Within r2SCAN+rVV10, the reaction HfCp(NMe2)3 → Hf(C5H5)(NMe2)2* + NMe2* (HfCp(NMe2)3 = (cyclopentadienyl)tris(dimethylamido)hafnium) at a full inhibitor layer of thiophene (bound by thiophene → C4H3S* + ½ H2; 4.7 per nm²), less one molecule per cell, on clean (111) facet of Cu (1.48 nm² supercell) (remark: a surface atom is drawn up, over an unknown barrier; an unconfirmed saddle; the inhibitors move aside, over an unknown barrier) is found to have a dTS(Hf–N), reacting atoms of 3.16 Å, a dTS(Hf–Cu), reacting atoms of 2.94 Å and a dTS(N–Cu), reacting atoms of 2.76 Å.